DFT results

DFT (r2SCAN) run on Cu4Au4Ga [I4/mmm] finished: K0 = 147 GPa
DFT (r2SCAN) run on AuAl [P21/m] finished: K0 = 117 GPa
r2SCAN+U run on CaMn(PO4)2 [P-3] finished: K0 = 71 GPa
r2SCAN+U run on TbMn2O5 [Pbam] finished: K0 = 178 GPa
DFT (r2SCAN) run on Ti2NiRh5 [Pbam] finished: K0 = 246 GPa
DFT (r2SCAN) run on La3AuSiS7 [P6_3] finished: K0 = 68 GPa
DFT (r2SCAN) run on Ca5Mg4Ag [P4/mmm] finished: K0 = 29 GPa
DFT (r2SCAN) run on SrPdAgAs2 [P4/nmm] finished: K0 = 81 GPa
r2SCAN+U run on ZnCoIrO6 [P-31c] finished: K0 = 157 GPa
r2SCAN+U run on lanthanum chromate(V) (LaCrO4) [I4_1/amd] finished: K0 = 114 GPa
DFT (r2SCAN) run on Y7S8 [Fm-3m] finished: K0 = 85 GPa
DFT (r2SCAN) run on Y3Cu6Sn5 [Immm] finished: K0 = 94 GPa
DFT (r2SCAN) run on HfCrAl4 [Pmma] finished: K0 = 104 GPa
DFT (r2SCAN) run on Rb2Rh(NO3)5·H2O [P-1] finished: K0 = 15 GPa
r2SCAN+U run on thortveitite-type nickel pyroarsenate finished: K0 = 134 GPa
DFT (r2SCAN) run on Ba3WO6 [P21/c] finished: K0 = 104 GPa
r2SCAN+rVV10 run on Ba2MgScSe5 [Cmc2_1] finished: K0 = 40 GPa
DFT (r2SCAN) run on Ti2FeSi2 [C2/m] finished: K0 = 149 GPa
DFT (r2SCAN) run on YScPd4Zn2 [R-3m] finished: K0 = 104 GPa
DFT (r2SCAN) run on Zr3O3N2 [Cm] finished: K0 = 184 GPa
DFT (r2SCAN) run on ScRuPtAl [F-43m] finished: K0 = 188 GPa
DFT (r2SCAN) run on FeIr3Ga2 [P4/mmm] finished: K0 = 252 GPa
DFT (r2SCAN) run on Mg3Ag8 [C2/m] finished: K0 = 87 GPa
DFT (r2SCAN) run on Sr2Ta5O9 [P4/mmm] finished: K0 = 213 GPa